LDA run on GeMn2Rh3 (P63/mmc) (remark: not the ground state; doubtful: it includes the strain energy of another functional's geometry) finished: energy of formation = 0.1 eV per atom
mBEEF run on Se4SnTe2W2 (P3m1) (remark: doubtful: it includes the strain energy of another functional's geometry) finished: energy of formation = -0.2 eV per atom
BEEF-vdW run on Cu2PbS2Se2Zn (Fmm2) finished: energy of formation = -0.4 eV per atom
PBEsol run on Sn5SSe3Te (R3m) finished: energy of formation = -0.4 eV per atom
mBEEF run on Ta2W3 (I4/mmm) finished: energy of formation = -0.1 eV per atom
PET-OMat-S (machine-learned potential) run on Y3Ni3Cd2N2 (R-3m) finished: energy of formation = -0.4 eV per atom
BEEF-vdW run on Au6MnTi (P4/mmm) finished: energy of formation = -0.1 eV per atom
LDA run on Co3Cu5 (P4/mmm) finished: energy of formation = 0.1 eV per atom
MACE-MPA-0 (machine-learned potential) run on CoPdSn6 (R-3) finished: energy of formation = -0.1 eV per atom
r2SCAN run on In2AlN2As (P3m1) finished: energy of formation = -0.3 eV per atom
MACE-MPA-0+D3(BJ) (machine-learned potential) run on ScCuS2 (R-3m) finished: energy of formation = -1.3 eV per atom
PBEsol run on ordered In0.5Ga0.5Se (P4/mmm) finished: energy of formation = -0.4 eV per atom
PBEsol+D3 run on Cu5SnSi (P4/mmm) (remark: doubtful: it includes the strain energy of another functional's geometry) finished: energy of formation = 0.0 eV per atom
PBEsol run on monoclinic CoGe finished: energy of formation = -0.3 eV per atom
PET-OMat-S (machine-learned potential) run on Fe10Ga5Sn (Immm) finished: energy of formation = 0.0 eV per atom
r2SCAN+D3(BJ) run on S3Se5VW3 (P3m1) finished: energy of formation = -0.8 eV per atom